DFT (r2SCAN) predicts that Pb3Pt on amorphous Al2O3 (remark: a learned potential made the glass) has a work function Φ of the detached electrode of 3.860 eV and a W_sep (unrelaxed) of 0.293 J m-2.